Relaxed structures from a DFT study of the etch step (*O)2SiF2 + Cl2(g) → (*O)SiClF2 + *OCl (Cl2 breaking the Si-O back bond; once the site has reacted with 1 HF) on amorphous SiO2 with 1.4 free OH per nm²

They can include metastable forms, forms that only their symmetry keeps from distorting, and reference structures, such as a clean host or a free molecule. Many lattices were held, and may come from another functional. Learned potentials proposed many of the starting structures, and made any amorphous part.

A slab (2 Cl, 2 F, 8 H, 57 O and 29 Si atoms), relaxed in r2SCAN+rVV10 with the first 34 atoms held:
98
Lattice="12.0481 0 0 -0.1842 12.0409 0 0 0 25" pbc="T T F"
H 6.495 8.504 6
H 1.397 2.37 6.221
H 5.891 4.253 6.189
H 11.44 11.547 6.235
O 0.269 11.591 6.618
O 0.771 2.226 6.933
O 8.161 3.645 7.092
H 10.633 4.226 7.212
Si 6.606 3.958 7.436
Si 6.571 8.685 7.449
Si 0.771 0.764 7.654
O 7.192 10.182 7.744
H 2.94 4.14 7.884
Si 9.444 3.98 8.027
O 5.941 2.668 8.148
O 7.549 7.546 8.092
O 5.076 8.57 8.086
O 2.237 0.405 8.21
O 6.488 5.182 8.481
O 9.145 0.083 8.704
O 11.695 0.874 8.784
O 9.067 5.368 8.81
O 3.884 10.753 8.875
O 9.703 2.679 8.951
Si 7.654 6.183 8.968
Si 7.948 10.878 9.001
Si 3.326 0.06 9.347
Si 10.2 1.178 9.301
Si 4.285 9.267 9.312
O 8.806 9.659 9.647
O 2.968 8.441 9.835
O 6.863 11.426 10.101
O 5.329 9.28 10.562
O 2.308 11.819 10.685
Si 3.031 4.293 9.374
O 4.468 1.142 9.638
Si 5.362 2.467 9.625
O 3.052 5.884 9.579
O 4.409 3.702 10.023
O 1.802 3.641 10.221
O 6.693 2.367 10.539
O 7.305 6.419 10.528
Si 2.847 7.057 10.645
O 10.396 1.079 10.881
Si 9.128 9.453 11.268
O 1.409 6.883 11.375
O 9.103 3.205 11.614
O 11.76 3.233 11.744
O 4.087 7.12 11.697
O 10.577 10.008 11.706
Si 7.069 11.545 11.699
Si 7.69 2.453 11.777
Si 1.327 3.352 11.756
O 8.962 7.919 11.774
Si 10.46 2.315 11.939
Si 5.013 8.443 11.947
Si 7.627 7.005 11.997
O 7.991 10.293 12.077
Si 1.992 0.292 12.154
O 8.149 0.862 12.151
O 1.974 1.932 12.219
O 6.419 7.945 12.537
O 0.318 11.785 12.484
O 5.757 11.816 12.598
O 1.702 4.66 12.704
Si 1.066 6.189 12.807
O 4.211 9.427 12.908
O 6.875 3 13.018
Si 11.272 10.703 13.024
O 7.773 5.828 13.09
O 11.526 5.954 13.12
O 2.864 11.747 13.234
O 10.35 1.638 13.369
O 0.058 9.545 13.806
O 1.562 7.274 13.922
O 10.056 11.343 13.929
Si 9.156 0.583 13.962
Si 3.595 10.489 13.953
Si 6.012 12.007 14.253
O 7.601 11.649 14.386
Si 10.758 6.021 14.535
Si 7.124 2.613 14.588
Si 1.187 8.721 14.646
O 9.527 5.025 14.734
Si 7.931 5.401 14.666
F 10.217 7.496 14.74
O 5.969 1.481 14.847
O 2.506 9.658 14.802
O 8.539 1.876 14.854
O 4.845 11.052 14.855
O 7.113 4.102 15.228
Cl 2.658 2.967 15.314
H 7.827 7.48 15.495
F 11.8 5.736 15.694
O 7.489 6.595 15.654
O 0.656 8.43 16.139
Cl 2.695 1.294 16.389
H 0.54 7.517 16.411

A slab (2 Cl, 2 F, 8 H, 57 O and 29 Si atoms), relaxed in r2SCAN+rVV10 with the first 34 atoms held:
98
Lattice="12.0481 0 0 -0.1842 12.0409 0 0 0 25" pbc="T T F"
H 6.495 8.504 6
H 1.397 2.37 6.221
H 5.891 4.253 6.189
H 11.44 11.547 6.235
O 0.269 11.591 6.618
O 0.771 2.226 6.933
O 8.161 3.645 7.092
H 10.633 4.226 7.212
Si 6.606 3.958 7.436
Si 6.571 8.685 7.449
Si 0.771 0.764 7.654
O 7.192 10.182 7.744
H 2.94 4.14 7.884
Si 9.444 3.98 8.027
O 5.941 2.668 8.148
O 7.549 7.546 8.092
O 5.076 8.57 8.086
O 2.237 0.405 8.21
O 6.488 5.182 8.481
O 9.145 0.083 8.704
O 11.695 0.874 8.784
O 9.067 5.368 8.81
O 3.884 10.753 8.875
O 9.703 2.679 8.951
Si 7.654 6.183 8.968
Si 7.948 10.878 9.001
Si 3.326 0.06 9.347
Si 10.2 1.178 9.301
Si 4.285 9.267 9.312
O 8.806 9.659 9.647
O 2.968 8.441 9.835
O 6.863 11.426 10.101
O 5.329 9.28 10.562
O 2.308 11.819 10.685
Si 3.039 4.283 9.375
O 4.469 1.139 9.634
Si 5.366 2.46 9.625
O 3.087 5.877 9.563
O 4.415 3.695 10.028
O 1.816 3.64 10.238
O 6.687 2.355 10.547
O 7.306 6.399 10.534
Si 2.882 7.047 10.627
O 10.37 1.061 10.882
O 1.453 6.894 11.349
Si 9.116 9.442 11.264
O 9.087 3.194 11.61
O 11.746 3.195 11.711
O 4.128 7.096 11.686
O 8.972 7.9 11.737
O 10.555 10.022 11.688
Si 7.054 11.529 11.703
Si 7.676 2.448 11.79
Si 1.307 3.336 11.761
Si 10.438 2.299 11.94
Si 5.031 8.446 11.944
Si 7.654 6.988 12.001
O 7.972 10.273 12.073
Si 1.971 0.274 12.158
O 8.123 0.853 12.173
O 1.959 1.919 12.246
O 6.432 7.935 12.533
O 0.296 11.77 12.486
O 5.731 11.782 12.592
O 1.625 4.654 12.712
O 11.402 6.091 12.668
Si 1.014 6.189 12.741
O 4.196 9.389 12.914
O 6.86 3.005 13.029
Si 11.233 10.696 13.018
O 7.749 5.824 13.133
O 2.817 11.692 13.245
O 10.317 1.631 13.371
H 4.939 5.997 13.405
O -0.017 9.508 13.79
O 1.429 7.213 13.924
O 10.026 11.339 13.929
Si 9.119 0.572 13.96
Si 3.547 10.431 13.963
Cl 10.831 5.382 14.098
O 5.287 5.64 14.228
Si 5.975 11.978 14.25
O 7.568 11.632 14.385
Si 6.871 5.525 14.505
F 8.773 8.526 14.517
Si 7.101 2.603 14.601
Si 1.095 8.671 14.641
O 5.943 1.458 14.831
O 2.452 9.567 14.78
O 8.512 1.861 14.869
O 4.797 11.026 14.851
O 7.087 4.08 15.26
O 7.389 6.608 15.606
Si 8.302 7.883 15.876
O 0.587 8.414 16.146
H 11.795 7.967 16.29
F 9.632 7.46 16.622
Cl 7.346 9.248 16.982

A slab (2 Cl, 2 F, 8 H, 57 O and 29 Si atoms), relaxed in r2SCAN+rVV10 with the first 34 atoms held:
98
Lattice="12.0481 0 0 -0.1842 12.0409 0 0 0 25" pbc="T T F"
H 6.495 8.504 6
H 1.397 2.37 6.221
H 5.891 4.253 6.189
H 11.44 11.547 6.235
O 0.269 11.591 6.618
O 0.771 2.226 6.933
O 8.161 3.645 7.092
H 10.633 4.226 7.212
Si 6.606 3.958 7.436
Si 6.571 8.685 7.449
Si 0.771 0.764 7.654
O 7.192 10.182 7.744
H 2.94 4.14 7.884
Si 9.444 3.98 8.027
O 5.941 2.668 8.148
O 7.549 7.546 8.092
O 5.076 8.57 8.086
O 2.237 0.405 8.21
O 6.488 5.182 8.481
O 9.145 0.083 8.704
O 11.695 0.874 8.784
O 9.067 5.368 8.81
O 3.884 10.753 8.875
O 9.703 2.679 8.951
Si 7.654 6.183 8.968
Si 7.948 10.878 9.001
Si 3.326 0.06 9.347
Si 10.2 1.178 9.301
Si 4.285 9.267 9.312
O 8.806 9.659 9.647
O 2.968 8.441 9.835
O 6.863 11.426 10.101
O 5.329 9.28 10.562
O 2.308 11.819 10.685
Si 2.963 4.295 9.369
O 4.473 1.147 9.644
Si 5.329 2.506 9.626
O 3.01 5.886 9.574
O 4.334 3.709 10.003
O 1.74 3.648 10.237
O 7.334 6.395 10.541
O 6.586 2.599 10.626
Si 2.867 7.06 10.643
O 10.439 1.074 10.876
Si 9.11 9.48 11.285
O 1.448 6.932 11.396
O 9.114 3.231 11.555
O 4.124 7.107 11.69
O 8.989 7.929 11.742
Si 7.071 11.584 11.684
Si 7.693 2.484 11.766
O 11.748 3.185 11.839
Si 1.306 3.339 11.785
O 10.521 10.089 11.793
O 8.099 0.91 11.912
Si 10.415 2.301 11.931
Si 5.056 8.438 11.942
Si 7.694 6.984 12.004
O 7.95 10.297 12.08
Si 2.009 0.282 12.169
O 1.994 1.928 12.244
O 6.447 7.896 12.535
O 0.339 11.781 12.546
O 5.775 11.845 12.624
O 1.663 4.663 12.719
O 11.445 6.109 12.777
Si 1.059 6.2 12.787
O 4.278 9.403 12.939
O 7.843 5.828 13.142
Si 11.297 10.698 13.101
O 7.101 2.946 13.167
O 2.881 11.705 13.239
O 10.211 1.61 13.355
H 5.063 5.991 13.558
O 0.069 9.478 13.792
O 1.524 7.207 13.972
Si 3.629 10.46 13.97
Si 9.28 0.548 14.216
Cl 10.912 5.405 14.222
O 10.209 11.358 14.167
O 5.44 5.546 14.324
O 7.675 11.684 14.321
Si 6.056 12.028 14.259
F 8.908 8.561 14.519
Si 7.036 5.5 14.55
Si 7.318 2.576 14.74
Si 1.191 8.677 14.666
O 2.535 9.594 14.794
O 6.109 1.47 14.946
O 4.877 11.071 14.861
O 8.686 1.788 15.182
O 7.318 4.082 15.34
O 7.554 6.621 15.616
Si 8.439 7.915 15.878
O 0.682 8.446 16.175
H 11.894 7.994 16.324
F 9.768 7.53 16.644
Cl 7.447 9.279 16.96

A slab (2 Cl, 2 F, 8 H, 57 O and 29 Si atoms), relaxed in r2SCAN+rVV10 with the first 34 atoms held:
98
Lattice="12.0481 0 0 -0.1842 12.0409 0 0 0 25" pbc="T T F"
H 6.495 8.504 6
H 1.397 2.37 6.221
H 5.891 4.253 6.189
H 11.44 11.547 6.235
O 0.269 11.591 6.618
O 0.771 2.226 6.933
O 8.161 3.645 7.092
H 10.633 4.226 7.212
Si 6.606 3.958 7.436
Si 6.571 8.685 7.449
Si 0.771 0.764 7.654
O 7.192 10.182 7.744
H 2.94 4.14 7.884
Si 9.444 3.98 8.027
O 5.941 2.668 8.148
O 7.549 7.546 8.092
O 5.076 8.57 8.086
O 2.237 0.405 8.21
O 6.488 5.182 8.481
O 9.145 0.083 8.704
O 11.695 0.874 8.784
O 9.067 5.368 8.81
O 3.884 10.753 8.875
O 9.703 2.679 8.951
Si 7.654 6.183 8.968
Si 7.948 10.878 9.001
Si 3.326 0.06 9.347
Si 10.2 1.178 9.301
Si 4.285 9.267 9.312
O 8.806 9.659 9.647
O 2.968 8.441 9.835
O 6.863 11.426 10.101
O 5.329 9.28 10.562
O 2.308 11.819 10.685
Si 3.042 4.283 9.374
O 4.469 1.139 9.634
Si 5.366 2.458 9.624
O 3.095 5.878 9.554
O 4.417 3.694 10.029
O 1.816 3.648 10.238
O 6.696 2.343 10.532
O 7.318 6.411 10.537
Si 2.879 7.044 10.619
O 10.368 1.066 10.884
O 1.448 6.888 11.334
Si 9.114 9.442 11.266
O 9.084 3.198 11.607
O 11.745 3.2 11.709
O 4.125 7.092 11.679
O 10.557 10.024 11.677
Si 7.052 11.529 11.702
Si 7.675 2.448 11.781
Si 1.306 3.343 11.761
O 8.963 7.911 11.784
Si 10.437 2.306 11.94
Si 5.02 8.449 11.943
Si 7.64 6.992 12.016
O 7.973 10.277 12.075
Si 1.972 0.282 12.155
O 8.123 0.853 12.175
O 1.962 1.927 12.241
O 6.419 7.944 12.536
O 0.291 11.786 12.474
O 5.727 11.775 12.585
O 1.62 4.661 12.712
O 11.397 6.101 12.659
Si 1.007 6.195 12.732
O 4.168 9.39 12.898
O 6.839 3 13.006
Si 11.231 10.711 13.002
O 7.71 5.83 13.151
H 4.839 5.906 13.204
O 2.811 11.699 13.247
O 10.311 1.646 13.375
O -0.021 9.527 13.784
Si 9.104 0.589 13.947
O 1.425 7.229 13.905
O 10.013 11.351 13.902
O 5.164 5.461 13.994
Si 3.539 10.433 13.959
Cl 10.819 5.448 14.114
Si 5.966 11.971 14.243
Si 6.712 5.488 14.432
O 7.561 11.639 14.385
Si 7.061 2.601 14.582
Si 1.089 8.682 14.63
O 5.914 1.449 14.811
O 8.483 1.88 14.847
O 2.445 9.574 14.781
O 4.795 11.012 14.843
O 6.99 4.077 15.235
Cl 9.077 8.77 15.486
O 6.994 6.629 15.555
O 0.581 8.414 16.134
H 11.779 7.983 16.257
Si 8.128 7.285 16.461
F 9.207 6.215 16.884
F 7.489 7.858 17.771

A slab (2 Cl, 2 F, 8 H, 57 O and 29 Si atoms), relaxed in r2SCAN+rVV10 with the first 34 atoms held:
98
Lattice="12.0481 0 0 -0.1842 12.0409 0 0 0 25" pbc="T T F"
H 6.495 8.504 6
H 1.397 2.37 6.221
H 5.891 4.253 6.189
H 11.44 11.547 6.236
O 0.269 11.59 6.618
O 0.771 2.226 6.933
O 8.161 3.645 7.092
H 10.634 4.226 7.212
Si 6.606 3.958 7.436
Si 6.571 8.685 7.449
Si 0.771 0.764 7.654
O 7.192 10.182 7.744
H 2.94 4.14 7.884
Si 9.444 3.98 8.027
O 5.941 2.668 8.148
O 7.549 7.546 8.092
O 5.076 8.57 8.086
O 2.237 0.405 8.21
O 6.488 5.182 8.481
O 9.145 0.083 8.704
O 11.695 0.874 8.784
O 9.067 5.368 8.81
O 3.884 10.753 8.875
O 9.703 2.679 8.951
Si 7.654 6.183 8.968
Si 7.948 10.878 9
Si 3.326 0.06 9.346
Si 10.2 1.178 9.301
Si 4.285 9.267 9.312
O 8.806 9.659 9.647
O 2.968 8.441 9.835
O 6.863 11.426 10.101
O 5.329 9.28 10.562
O 2.308 11.819 10.685
Si 2.968 4.293 9.37
O 4.472 1.147 9.643
Si 5.331 2.503 9.625
O 3.012 5.885 9.572
O 4.339 3.708 10.005
O 1.745 3.647 10.238
O 7.329 6.401 10.538
O 6.596 2.58 10.616
Si 2.868 7.059 10.641
O 10.436 1.073 10.877
Si 9.111 9.477 11.284
O 1.451 6.932 11.395
O 9.113 3.226 11.557
O 4.129 7.102 11.686
O 8.988 7.927 11.745
Si 7.07 11.578 11.686
Si 7.694 2.478 11.765
O 11.749 3.188 11.832
Si 1.307 3.341 11.785
O 10.522 10.087 11.787
O 8.102 0.902 11.932
Si 10.418 2.301 11.932
Si 5.054 8.438 11.942
Si 7.69 6.984 12.002
O 7.952 10.293 12.081
Si 2.007 0.282 12.168
O 1.992 1.928 12.245
O 6.447 7.903 12.537
O 0.336 11.783 12.543
O 5.773 11.834 12.625
O 1.661 4.665 12.72
O 11.441 6.114 12.771
Si 1.056 6.202 12.787
O 4.266 9.399 12.934
O 7.823 5.821 13.133
Si 11.291 10.701 13.097
O 7.082 2.949 13.152
O 2.877 11.705 13.239
O 10.222 1.615 13.359
H 4.98 5.878 13.388
O 0.062 9.484 13.795
O 1.515 7.209 13.972
Si 3.624 10.458 13.969
O 5.352 5.404 14.139
Si 9.266 0.556 14.201
Cl 10.9 5.429 14.222
O 10.193 11.359 14.152
O 7.668 11.681 14.333
Si 6.049 12.02 14.262
Si 6.926 5.474 14.482
F 8.918 8.446 14.576
Si 7.288 2.582 14.727
Si 1.186 8.681 14.664
O 2.53 9.594 14.793
O 6.09 1.466 14.935
O 4.871 11.063 14.861
O 8.665 1.806 15.156
O 7.255 4.093 15.321
O 7.271 6.664 15.544
Si 8.141 7.956 15.857
O 0.685 8.452 16.177
H 11.887 8.019 16.323
F 7.212 9.13 16.327
Cl 9.509 7.597 17.3
